Calculated properties

crystal & space group & system & method & minimum Co–N interatomic distance in charge state +3 [Å] & Co dopant offset from the lattice site at q = +3 [Å] & minimum Co–N interatomic distance in charge state +2 [Å] & Co dopant offset from the lattice site at q = +2 [Å] & minimum Co–N interatomic distance in charge state 0 [Å] & Co dopant offset from the lattice site at q = 0 [Å] \\
\hline
Al$_{7}$BN$_{8}$ & Cm & cobalt on the aluminum site, chemically ordered alloy, 4b site, 4 N neighbors, mean bond length 1.90 Å & r2SCAN & 1.82 & 0.17 & 1.71 & 0.16 & 1.92 & 0.03 \\